Calculated properties

atomic N on the ferromagnetic Co(0001) surface, 2 N adatoms per cell (4.2 nm⁻²), the most weakly bound one in its preferred site while the rest remain adsorbed by rev-vdW-DF2 -> smallest of the three nitrogen vibration frequencies in the rigid-lattice approximation 466 1/cm, frequency ν of the second stiffest of the three localized N modes with the host held fixed 468 1/cm, N vib. freq. (fixed host, max. of 3 modes) 566 1/cm